| Crystal | Case | Functional | Result |
|---|---|---|---|
| gaseous BMe2(OtBu) | name: (tert-butoxy)dimethylborane | ωB97M-V//ωB97X-D3(BJ) | C(2p) character of the hole left by vertical ionisation 46 %; O(2p) character of the hole left by vertical ionisation 34 %; H(1s) character of the hole left by vertical ionisation 6 %; B(2p) character of the hole left by vertical ionisation 6 %; RMS radius of the orbital vacated by vertical ionization 1.9 Å |
| gaseous SnH3Ph | name: trihydrido(phenyl)tin | ωB97M-V//ωB97X-D3(BJ) | C(2p) character of the hole left by vertical ionisation 94 %; RMS radius of the orbital vacated by vertical ionization 2.0 Å |
| gaseous Si(vinyl)4 | name: tetravinylsilane | ωB97M-V//ωB97X-D3(BJ) | C(2p) character of the hole left by vertical ionisation 90 %; RMS radius of the orbital vacated by vertical ionization 2.3 Å |
| gaseous CF3C≡CH | name: 3,3,3-trifluoropropyne | ωB97M-V//ωB97X-D3(BJ) | C(2p) character of the hole left by vertical ionisation 89 %; F(2p) character of the hole left by vertical ionisation 5 %; vacated-MO fraction outside the free atoms' occupied AO shells (vertical ionization) 6 %; RMS radius of the orbital vacated by vertical ionization 1.3 Å |
| gaseous imidazole | - | ωB97M-V//ωB97X-D3(BJ) | C(2p) character of the hole left by vertical ionisation 92 %; N(2p) character of the hole left by vertical ionisation 6 %; RMS radius of the orbital vacated by vertical ionization 1.6 Å |
| gaseous B(vinyl)3 | name: trivinylborane | ωB97M-V//ωB97X-D3(BJ) | C(2p) character of the hole left by vertical ionisation 97 %; RMS radius of the orbital vacated by vertical ionization 2.2 Å |
| gaseous Al(EtCp)Me2 | name: (ethylcyclopentadienyl)dimethylaluminium | ωB97M-V//ωB97X-D3(BJ) | C(2p) character of the hole left by vertical ionisation 91 %; C(2s) character of the hole left by vertical ionisation 4 %; RMS radius of the orbital vacated by vertical ionization 2.3 Å |
| gaseous GeH3(iPr) | name: isopropylgermane | ωB97M-V//ωB97X-D3(BJ) | C(2p) character of the hole left by vertical ionisation 49 %; H(1s) character of the hole left by vertical ionisation 26 %; Ge(4p) character of the hole left by vertical ionisation 22 %; RMS radius of the orbital vacated by vertical ionization 1.9 Å |